Calculated properties

amorphous 43.9In$_{2}$O$_{3}$–40.3ZnO–15.8SnO$_{2}$ (mol%) by r²SCAN with HSE06's shift (remark: a learned potential made the glass) → optical constant n at 633 nm 2.141
amorphous In64Sn29Zr7 oxide by r²SCAN with HSE06's shift (remark: a learned potential made the glass) → optical constant n at 633 nm 2.112
amorphous Si$_{40}$Se$_{52}$S$_{8}$ by r²SCAN with HSE06's shift (remark: a learned potential made the glass; this method failed a lab check: Tauc gap, between like materials) → computed Tauc gap energy E$_{T}$ 2.38 eV
amorphous 33.3Y$_{2}$O$_{3}$–38.7SiO$_{2}$–28ZrO$_{2}$ (mol%) by r²SCAN with HSE06's shift (remark: a learned potential made the glass) → computed Tauc gap energy E$_{T}$ 5.60 eV, optical constant n at 633 nm 1.895
amorphous 60Ta$_{2}$O$_{5}$–40TiO$_{2}$ (mol%) by r²SCAN+rVV10 (remark: a learned potential made the glass) → dens. 6.880 g/cm3, Young's modulus (Y) 97.4 GPa, average cation CN 5.60, average bond length d$_{avg}$ 1.949 Å, ΔE$_{f}$ -3.09 eV atom⁻¹
amorphous Hf64Al36 oxynitride with 23% N by r²SCAN with HSE06's shift (remark: a learned potential made the glass) → computed Tauc gap energy E$_{T}$ 4.18 eV, optical constant n at 633 nm 2.120
amorphous 73.8HfO$_{2}$–23.6MgO–2.6Sc$_{2}$O$_{3}$ (mol%) by r²SCAN with HSE06's shift (remark: a learned potential made the glass) → computed Tauc gap energy E$_{T}$ 5.50 eV, optical constant n at 633 nm 2.027
amorphous Ge$_{25}$Se$_{46}$S$_{29}$ by r²SCAN with HSE06's shift (remark: a learned potential made the glass) → optical constant n at 1550 nm 2.297
amorphous Ge$_{27}$Se$_{39}$Te$_{24}$S$_{10}$ by r²SCAN with HSE06's shift (remark: a learned potential made the glass) → optical constant n at 1550 nm 2.842
amorphous Si$_{0.59}$B$_{0.21}$Al$_{0.2}$O$_{1.032}$N$_{0.508}$ by r²SCAN+rVV10 (remark: a learned potential made the glass) → dens. 2.546 g/cm3, Young's modulus (Y) 111 GPa, average cation CN 3.76, average bond length d$_{avg}$ 1.652 Å, ΔE$_{f}$ -2.21 eV atom⁻¹
amorphous 57.8SiO$_{2}$–20.5Al$_{2}$O$_{3}$–21.7CaO (mol%) by r²SCAN+rVV10 (remark: a learned potential made the glass) → dens. 2.660 g/cm3, Young's modulus (Y) 77.4 GPa, average cation CN 4.45, average bond length d$_{avg}$ 1.879 Å, ΔE$_{f}$ -3.13 eV atom⁻¹
amorphous Ge$_{38}$As$_{25}$Se$_{37}$ by r²SCAN with HSE06's shift (remark: a learned potential made the glass) → optical constant n at 1550 nm 3.582
amorphous Sb$_{29}$Te$_{71}$ by r²SCAN with HSE06's shift (remark: a learned potential made the glass; this method failed a lab check: Tauc gap, between like materials) → computed Tauc gap energy E$_{T}$ 0.621 eV
amorphous 51.2Ta$_{2}$O$_{5}$–34.7SrO–14Nb$_{2}$O$_{5}$ (mol%) by r²SCAN with HSE06's shift (remark: a learned potential made the glass) → computed Tauc gap energy E$_{T}$ 4.57 eV, optical constant n at 633 nm 2.033
amorphous In39Zn36Sn25 oxide by r²SCAN with HSE06's shift (remark: a learned potential made the glass) → optical constant n at 633 nm 2.126
amorphous 71.9TiO$_{2}$–24HfO$_{2}$–4.2Ta$_{2}$O$_{5}$ (mol%) by DFT-r2SCAN (remark: a learned potential made the glass) → static relative permittivity 25.0